Computed values

compound; system; functional; remark; minimum interatomic distance between S of the adsorbed molecule and Hf of the substrate surface [angstrom]; Q_Bader(adsorbate) [e]
amorphous HfO2 with 6.7 OH/nm²; methanethiol adsorbed, A = 1.19 nm² per cell; r2SCAN+rVV10; one patch of a glass that a learned potential made; 2.96; 0.03